{"formula": "KCuHfTe₂S", "sg": "Cmcm, no. 63", "xc": "r2SCAN+rVV10", "occupied Te 5s band centre relative to the VBM [eV]": -11.46, "occupation n_5p per Te atom": 4.7, "occupied Te 5p band centre relative to the VBM [eV]": -2.93, "occupation n_3p per S atom": 4.9, "occupied S 3p band centre relative to the VBM [eV]": -4.14}
{"formula": "Cs₂USb₂S₆", "sg": "C2/m, no. 12", "xc": "r2SCAN+rVV10", "occupied Sb 5s band centre relative to the VBM [eV]": -8.43, "occupation n_5p per Sb atom": 2.7, "occupation n_3p per S atom": 4.5, "occupied S 3p band centre relative to the VBM [eV]": -1.99}